Computed values

Crystal & Symmetry & Functional & Volume [Å³/atom] \\
\hline
HoSnGe & Cmcm & r²SCAN & 23 \\